At the r2SCAN+rVV10 level, Pr3TiSb5 (space group P6_3/mcm) shows a bulk modulus K of 69 GPa.
At the r2SCAN level, La2GdMg3Rh2Pt (space group Amm2) shows a La 5d PDOS at EF (states/eV/La atom) of 0.87, a La 4f PDOS at EF (states/eV/La atom) of 0.091, a Gd 5d PDOS at EF (states/eV/Gd atom) of 0.83, a Gd 4f PDOS at EF (states/eV/Gd atom) of 0.035, a Rh 4d PDOS at EF (states/eV/Rh atom) of 0.26 and a Pt 5d PDOS at EF (states/eV/Pt atom) of 0.12.